According to DFT-PBEsol, Mg4GeBr4 in P-43m has a hole effective mass (harmonic mean over directions) of 0.296 m_e.
According to DFT-PBE, tetragonal Pb2ScTaO6 in P4/mmm (under 8 GPa pressure) (remark: doubtful) has a hole effective mass (harmonic mean over directions) of 0.485 m_e.
At the DFT-r2SCAN level, ScGaAl2O6 in R3 (remark: doubtful) shows a hole effective mass (harmonic mean over directions) of 1.141 m_e.
According to DFT-PBEsol, cubic BiGaO3 (remark: doubtful) has a hole effective mass (harmonic mean over directions) of 1.289 m_e.
According to r2SCAN+D3(BJ), monoclinic AlB7N8 in Cm (under 2 GPa pressure) (remark: doubtful) has a hole effective mass (harmonic mean over directions) of 1.077 m_e.
According to WC, monoclinic HfSi3O8 in C2 (under uniaxial strain of +0.8% in the [001] direction) (remark: doubtful) has a hole effective mass (harmonic mean over directions) of 1.998 m_e.
At the GFN1-xTB (tight binding) level, tetragonal ordered Sn0.5Ge0.5C7 in P-42m shows a hole effective mass (harmonic mean over directions) of 0.517 m_e, a shear modulus (VRH average) of 227.5 GPa, a VRH Young's modulus of 566.5 GPa, a C11 of 608.5 GPa and a C12 of 249.1 GPa.
According to WC, tetragonal BaPbSn2O6 in P4/mmm (remark: doubtful) has a hole effective mass (harmonic mean over directions) of 1.545 m_e.
According to DFT-PBEsol, monoclinic ordered Mg0.25Cd0.5Zn0.25Te in Pm (under 1.5 GPa pressure) has a hole effective mass (harmonic mean over directions) of 0.230 m_e.
At the DFT-PBEsol level, rhombohedral SrPbF4 in R-3m shows a hole effective mass (harmonic mean over directions) of 5.498 m_e.
At the rVV10 level, B2NP in C2/m shows a hole effective mass (harmonic mean over directions) of 0.604 m_e, a shear modulus (VRH average) of 57.92 GPa, a VRH Young's modulus of 142.9 GPa and a Voigt-Reuss-Hill Poisson ratio ν_VRH of 0.234.
According to DFT-PBEsol, tetragonal BaSnO2 in P4mm (remark: doubtful) has a hole effective mass (harmonic mean over directions) of 0.993 m_e.
At the mBJ level, CdHg2Zn2S5 in Imm2 (+1.5% biaxial strain in the (010) plane) shows a hole effective mass (harmonic mean over directions) of 0.491 m_e.
According to DFT-PBE, tetragonal ordered Ga0.4Al0.6As in I-4m2 (+1.6% biaxial strain parallel to (001)) has a hole effective mass (harmonic mean over directions) of 0.146 m_e, a strain energy of 3.779 meV atom⁻¹ and a mean in-plane stress σ∥ (positive = tensile) of 1.615 GPa.
According to DFT-PBEsol, Mg3Cd3S4Se2 in Cm has a hole effective mass (harmonic mean over directions) of 0.474 m_e.
According to vdW-DF-cx, orthorhombic ordered Mg0.25Cd0.375Hg0.375S in P222 has a hole effective mass (harmonic mean over directions) of 0.311 m_e.
According to DFT-r2SCAN, monoclinic Y2GeSiO7 in Cm (under uniaxial strain of +1.5% in the [001] direction) (remark: doubtful) has a hole effective mass (harmonic mean over directions) of 3.158 m_e.
According to DFT-PBE, rhombohedral ordered AlP0.8As0.2 in R3m has a hole effective mass (harmonic mean over directions) of 0.365 m_e, a shear modulus (VRH average) of 45.47 GPa, a VRH Young's modulus of 114.5 GPa, a C11 of 148.5 GPa and a C12 of 49.44 GPa.
According to RPBE, monoclinic GeSi2N4 in Pm (+1% biaxial strain parallel to (100)) has a hole effective mass (harmonic mean over directions) of 1.166 m_e.
At the GLLB-SC level, a nanosheet of ordered W0.5Mo0.5Se2 (uniaxial Δa/a0 = +0.75%, with a the shortest lattice vector) shows a hole effective mass (harmonic mean over directions) of 0.529 m_e.
According to DFT-PBE, monoclinic Al2GeSiO7 in Cm (remark: doubtful) has a hole effective mass (harmonic mean over directions) of 1.936 m_e.
According to DFT-PBE, tetragonal HfZr2O6 in I4/mmm (under 12 GPa pressure) (remark: doubtful) has a hole effective mass (harmonic mean over directions) of 0.711 m_e.
At the DFT-PBEsol level, orthorhombic CsCdF2I in Pmmm (-0.5% biaxial strain parallel to (001)) shows a hole effective mass (harmonic mean over directions) of 0.690 m_e.
According to DFT-PBE, rhombohedral ordered LuSc0.5In0.5N2 in R3m has a hole effective mass (harmonic mean over directions) of 0.413 m_e.